When the gas-phase ion-pair formation e⁻ + Co(allyl)(CO) → Co(CO)⁺ + allyl⁻ + e⁻ is calculated with r²SCAN-D4//ωB97X-D3(BJ) (remark: not checked against measurements), the thermochemical threshold energy at 0 K is 9.63 eV.